Ni3Zn3Si (R-3m) (on the lattice of Ni3Zn3Ga) was studied in r²SCAN (remark: doubtful), where its average DOS within approximately ±0.2 eV of the Fermi level equals 0.477 states/eV per atom.

Sc2CoIn (P4/mmm) (-1% biaxial strain in the (100) plane) was studied in v2-sregTM, where its average DOS within approximately ±0.2 eV of the Fermi level equals 0.452 states/eV per atom, its average Fermi velocity equals 4.484 10⁵ m/s, its degree of spin polarisation around E_F equals 8.09 % and its max. atomic spin moment m_s equals 1.290 Bohr magnetons.

tetragonal RhCu2In (P4/mmm) (uniaxial [001] strain of -1.2%) was studied in r²SCAN, where its average DOS within approximately ±0.2 eV of the Fermi level equals 0.247 states/eV per atom, its average Fermi velocity equals 6.779 10⁵ m/s, its total energy per atom referenced to zero strain equals 0.808 meV/atom and its stress along the uniaxial loading direction (positive for tension) equals -1.528 GPa.

HfTa2N (P4/nmm) (at 2 GPa) was studied in GGA-PBEsol, where its average DOS within approximately ±0.2 eV of the Fermi level equals 0.637 states/eV per atom.

Within HSE, cubic Pd7Cu (Fm-3m) is found to have an average DOS within approximately ±0.2 eV of the Fermi level of 1.270 states/eV per atom.

Within LDA, cubic AlHfPtPd (F-43m) is found to have an average DOS within approximately ±0.2 eV of the Fermi level of 0.552 states/eV per atom and an average Fermi velocity of 5.022 10⁵ m/s.

Within GGA-PBEsol, Ta2Ru (I4/mmm) is found to have an average DOS within approximately ±0.2 eV of the Fermi level of 0.862 states/eV per atom, an average Fermi velocity of 3.968 10⁵ m/s, a direction-averaged Drude plasma frequency of 5.800 eV, a free-carrier plasma energy in the ab plane of 6.189 eV, a c-axis Drude plasma frequency of 4.932 eV and a ρ_0λ averaged over transport directions of 7.951 10⁻¹⁶ Ω m².

orthorhombic VTaP2 (Pmc21) was studied in GGA-PBEsol, where its average DOS within approximately ±0.2 eV of the Fermi level equals 0.383 states/eV per atom, its shear modulus (VRH average) equals 121.2 GPa, its VRH Young's modulus equals 295.9 GPa, its isotropic Poisson ratio (VRH) equals 0.221, its longitudinal wave speed c_L in a polycrystal equals 6.303 km s⁻¹ and its transverse elastic wave velocity in the polycrystal equals 3.774 km s⁻¹.

Within HSE, trigonal VSTe (P3m1) is found to have an average DOS within approximately ±0.2 eV of the Fermi level of 0.289 states/eV per atom, a degree of spin polarisation around E_F of 46.35 % and a max. atomic spin moment m_s of 1.660 Bohr magnetons.

PdCuZnAl (F-43m) was studied in mBEEF, where its average DOS within approximately ±0.2 eV of the Fermi level equals 0.260 states/eV per atom and its average Fermi velocity equals 12.19 10⁵ m/s.

V2CPb (P63/mmc) was studied in r²SCAN, where its average DOS within approximately ±0.2 eV of the Fermi level equals 0.550 states/eV per atom.

trigonal ordered Cs0.5Rb1.5KAs (P3m1) was studied in rev-vdW-DF2, where its average DOS within approximately ±0.2 eV of the Fermi level equals 0.680 states/eV per atom.

Within GGA-PBEsol, tetragonal Cu5InP (P4/mmm) is found to have an average DOS within approximately ±0.2 eV of the Fermi level of 0.275 states/eV per atom, a shear modulus (VRH average) of 47.45 GPa, a VRH Young's modulus of 127.4 GPa, a c11 of 204.9 GPa, a c12 of 90.64 GPa and a c13 of 108.8 GPa.

Within LAK, rhombohedral Sc2SnP (R-3m) is found to have an average DOS within approximately ±0.2 eV of the Fermi level of 0.340 states/eV per atom and an average Fermi velocity of 5.486 10⁵ m/s.

rhombohedral BaAuNiGa (R3m) was studied in r²SCAN, where its average DOS within approximately ±0.2 eV of the Fermi level equals 0.756 states/eV per atom, its average Fermi velocity equals 3.806 10⁵ m/s, its direction-averaged Drude plasma frequency equals 4.043 eV, its free-carrier plasma energy in the ab plane equals 4.667 eV, its c-axis Drude plasma frequency equals 2.341 eV and its ρ_0λ averaged over transport directions equals 14.17 10⁻¹⁶ Ω m².

rhombohedral InGa2B2Bi5 (R3m) was studied in r²SCAN, where its average DOS within approximately ±0.2 eV of the Fermi level equals 0.170 states/eV per atom.

Within GGA-PBEsol, orthorhombic MgIn2 (Cmmm) is found to have an average DOS within approximately ±0.2 eV of the Fermi level of 0.411 states/eV per atom, a shear modulus (VRH average) of 10.87 GPa, a VRH Young's modulus of 30.18 GPa, a direction-averaged Drude plasma frequency of 8.247 eV, a ρ_0λ averaged over transport directions of 9.380 10⁻¹⁶ Ω m² and an isotropic Poisson ratio (VRH) of 0.388.

Zr2Pt3Al (R-3m) was studied in r²SCAN, where its average DOS within approximately ±0.2 eV of the Fermi level equals 1.005 states/eV per atom, its direction-averaged Drude plasma frequency equals 3.390 eV, its free-carrier plasma energy in the ab plane equals 3.236 eV, its c-axis Drude plasma frequency equals 3.678 eV, its ρ_0λ averaged over transport directions equals 13.20 10⁻¹⁶ Ω m² and its (ρλ)_ab equals 13.66 10⁻¹⁶ Ω m².

NiGaGe (P4/nmm) was studied in SG4, where its average DOS within approximately ±0.2 eV of the Fermi level equals 0.381 states/eV per atom.

hexagonal Pd2Ge (biaxial ε_∥ = -3%, (0001) plane) was studied in GGA-PBEsol, where its average DOS within approximately ±0.2 eV of the Fermi level equals 0.219 states/eV per atom, its total energy per atom referenced to zero strain equals 8.933 meV/atom and its average in-plane stress (tensile positive) equals -3.603 GPa.

Within HSE, tetragonal Hf2TaCN2 (I4/mmm) is found to have an average DOS within approximately ±0.2 eV of the Fermi level of 0.213 states/eV per atom.

Within r2SCAN+D3(BJ), trigonal WVS3Se (P3m1) (biaxial ε_∥ = +0.5%, (0001) plane) is found to have an average DOS within approximately ±0.2 eV of the Fermi level of 0.231 states/eV per atom, a degree of spin polarisation around E_F of -64.78 %, a max. atomic spin moment m_s of 0.947 Bohr magnetons, a total energy per atom referenced to zero strain of 0.757 meV/atom and an average in-plane stress (tensile positive) of 1.262 GPa.

Within HSE, tetragonal Cd4SnSe5 (I4/mmm) (uniaxial [110] strain of -2%) is found to have an average DOS within approximately ±0.2 eV of the Fermi level of 0.109 states/eV per atom, a total energy per atom referenced to zero strain of 2.853 meV/atom and a stress along the uniaxial loading direction (positive for tension) of -1.974 GPa.

Within HSE, hexagonal BaPdAs (P-6m2) is found to have an average DOS within approximately ±0.2 eV of the Fermi level of 0.365 states/eV per atom and an average Fermi velocity of 7.044 10⁵ m/s.